When Pt3Cu4 (C2/m) is calculated with SCAN+rVV10 (remark: doubtful: it includes the strain energy of another functional's geometry), the formation energy is -0.1 eV per atom. When Ge2SnTe4 (C2/m) is calculated with MS1 (remark: doubtful: it includes the strain energy of another functional's geometry), the formation energy is -0.1 eV per atom. We ran MS0 on Ag$_2$SSe$_2$Si (Cmc2$_1$) (remark: doubtful: it includes the strain energy of another functional's geometry) and found that its formation energy is -0.3 eV per atom. When Co$_3$PdNi intermetallic (Cmcm) is calculated with BEEF-vdW (remark: doubtful: it includes the strain energy of another functional's geometry), the formation energy is 0.1 eV per atom. When Ir$_2$PdSn$_4$ intermetallic (R$\bar{3}$m) is calculated with vdW-DF (remark: doubtful: it includes the strain energy of another functional's geometry), the formation energy is -0.1 eV per atom. When ScCuSnSe2Te (Cmcm) is calculated with GGA-PBEsol, the formation energy is -0.8 eV per atom. We ran HSE on YZrCu4Si4 (P4/mmm) and found that its formation energy is -0.6 eV per atom. When SSe$_3$SiSn$_2$ (Cm) is calculated with r²SCAN, the formation energy is -0.5 eV per atom. We ran rev-vdW-DF2 on CoNi3B4 (Pm) (remark: doubtful: it includes the strain energy of another functional's geometry) and found that its formation energy is -0.3 eV per atom. We ran rVV10 on MoReS2Te2 (Cm) and found that its formation energy is -0.4 eV per atom. We ran rev-vdW-DF2 on Cs$_3$KNa$_4$Se$_2$Te$_2$ (I4mm) (remark: doubtful: it includes the strain energy of another functional's geometry) and found that its formation energy is -1.1 eV per atom. We ran PET-OMAD-S (machine-learned potential) on ordered Mo$_{0.25}$W$_{0.75}$Pt$_2$ (C2/m) and found that its formation energy is -0.4 eV per atom. We ran GGA-PBEsol on Mg$_3$Rh$_2$NiIn$_3$ intermetallic (P$\bar{6}$2m) and found that its formation energy is -0.3 eV per atom. When Si3CO8 (C2) is calculated with r²SCAN, the formation energy is -2.4 eV per atom. When Y3PdAg2 (P4/mmm) is calculated with vdW-DF3-opt2 (remark: doubtful: it includes the strain energy of another functional's geometry), the formation energy is -0.5 eV per atom. When the palladium indium germanide Pd$_7$InGe$_2$ (I4/mmm) is calculated with rev-vdW-DF2 (remark: doubtful: it includes the strain energy of another functional's geometry), the formation energy is -0.4 eV per atom. When TiSn2Pt2Se10 (C2/m) is calculated with optPBE-vdW (remark: doubtful: it includes the strain energy of another functional's geometry), the formation energy is -0.5 eV per atom. We ran rSCAN on the gallium lead bromide Ga$_2$PbBr$_6$ (R3) (remark: doubtful: it includes the strain energy of another functional's geometry) and found that its formation energy is -1.1 eV per atom. When the barium molybdenum fluoride BaMoF$_6$ (R$\bar{3}$m) is calculated with GGA-PBEsol, the formation energy is -3.0 eV per atom. We ran PET-MAD-S 1.6 (machine-learned potential) on MgScPt intermetallic (Pnma) and found that its formation energy is -1.0 eV per atom. We ran r2SCAN+SOC on ZrAuZn$_2$ intermetallic (Fm$\bar{3}$m) and found that its formation energy is -0.3 eV per atom. We ran DFT-LDA on the indium bismuth sulfide In$_3$Bi$_3$S$_8$ (R$\bar{3}$m) (remark: doubtful: it includes the strain energy of another functional's geometry) and found that its formation energy is -0.5 eV per atom. We ran MACE-MPA-0 (machine-learned potential) on AgCo$_4$MnSe$_3$Te$_5$ (Cm) and found that its formation energy is -0.2 eV per atom. When Sb$_2$Se$_5$Sn (P1) is calculated with r2SCAN+D3(BJ), the formation energy is -0.2 eV per atom. When YScAgCu intermetallic (P4mm) is calculated with GGA-PBEsol, the formation energy is -0.3 eV per atom. We ran MACE-MPA-0 (machine-learned potential) on NiZnGa intermetallic (P4$_2$/mmc) and found that its formation energy is -0.3 eV per atom. When the palladium selenide Pd$_4$Se (P$\bar{4}$2$_1$c) is calculated with DFT-LDA (remark: doubtful: it includes the strain energy of another functional's geometry), the formation energy is -0.1 eV per atom. When the hafnium molybdenum antimonide HfMoSb$_4$ (Cm) is calculated with r²SCAN, the formation energy is -0.2 eV per atom. We ran WC on La$_5$NS$_4$ (I4/mmm) (remark: doubtful: it includes the strain energy of another functional's geometry) and found that its formation energy is -2.1 eV per atom. When the indium gold phosphide In$_3$Au$_2$P$_5$ (C2/m) is calculated with r²SCAN, the formation energy is 0.1 eV per atom. When TaVAl$_6$ intermetallic (P4/mmm) is calculated with mBEEF, the formation energy is -0.3 eV per atom. We ran rVV10 on the tin platinum sulfide Sn$_3$Pt$_2$S$_{10}$ (C2/m) and found that its formation energy is -0.5 eV per atom.